SrHfF$_{6}$ [R$\bar{3}$m], on the lattice of SrTiF6 by DFT (r2SCAN) -> lowest zone-centre optic mode frequency (negative when imaginary) -111.5 cm⁻¹, ⟨ε$_{∞}$⟩ 2.384, directionally averaged long-wavelength refractive index 1.544, n$_{e}$ − n$_{o}$ 0.029
FeAs2 [I4/mcm] by DFT (r2SCAN) -> density of states within about 0.2 eV of the Fermi energy 0.622 states/eV per atom
Y$_{2}$TeS [P6$_{3}$/mmc] by BEEF-vdW -> lowest zone-centre optic mode frequency (negative when imaginary) 74.16 cm⁻¹
CsK$_{2}$Cu$_{3}$As$_{2}$ [R$\bar{3}$m] by DFT (PBEsol) -> enthalpy of formation -0.3 eV/atom